Calculated properties

- silicon (100)-(2×1) surface with one NH2 group and one hydrogen atom per dimer and the groups lined up on one side of the row, band of the Si-N stretch of NH2 bonded to Hf and Si (one mode per cell) at the reacting site after the step N-H* + HfCl4 → N-HfCl3* + HCl, in-plane cell area of 1.2 nm²: r²SCAN+rVV10 (remark: the product may have lower forms) harmonic frequency 660 cm⁻¹, harmonic wavenumber after deuteration (H → D) 635 cm⁻¹
- α-cristobalite SiO2(101) with 4.9 single silanols per nm², band of the bend of OH bonded to Si (mixed with the motion of the slab's own bonds; the 2nd highest in wavenumber of 3 such; one mode per cell) at the reacting site before the step Hf-O-H* + ZrCl4 → Hf-O-ZrCl3* + HCl (earlier: HfCl4 binds at O-H and loses Cl as HCl, then H2O replaces the grafted group's Cl with OH, releasing HCl (three times)), 1.6 nm² cell: GGA-PBEsol (remark: such values missed their lab check in r2SCAN+rVV10) harmonic frequency 991 cm⁻¹
- hydroxylated monoclinic HfO2(-111), with 2.3 terminal OH and 2.3 bridging OH per nm², band of the skeletal bend at Hf bonded to six O (mixed with the skeletal bend at Mo bonded to five C and O; skeletal bend at Hf bonded to seven O; one mode per cell) at the reacting site after the step Mo(CO)6 → Mo(CO)5* + CO, 1.3 nm² cell: GGA-PBEsol (remark: such values missed their lab check in r2SCAN+rVV10; the product may have lower forms; less sure, as it couples to atoms that were held) harmonic frequency 427 cm⁻¹